Crystal	Space group	System	Functional	Remark	Result	lab value
SnNaF$_2$Cl (001) surface	P2$_1$/m, no. 11	d$_{slab}$ = 7.7 Å	DFT-HSE06	-	calculated energy band gap 4.58 eV	-
silicon monotelluride	R$\bar{3}$m, no. 166	-	r2SCAN+rVV10	-	average DOS within approximately ±0.2 eV of the Fermi level 0.100 states/eV per atom	-
LT-PtTiGe	-	Mo-on-Ge substitution, Mo doping level: 25%	DFT-HSE06	doubtful: the moment doesn't fit the electron count, so bands are partly filled on this k-mesh	calculated HOMO-LUMO gap 0.000 eV; total spin moment per cell 1.5 μ_B; largest on-site spin moment 1.354 μ_B	-
elemental selenium (111) surface	Pm$\bar{3}$m, no. 221	d$_{slab}$ = 9.7 Å	DFT (LDA)	doubtful	work function Φ 5.91 eV	Se (grey, P3121): work function 5.9 eV